Simulation summary

Al2 As3 Ga1 in Pmn21, (100) slab, 4.0-Å-thick slab / r2SCAN+SOC (remark: doubtful: it includes the strain energy of another functional's geometry) / surface energy γ: 0.65 J/m2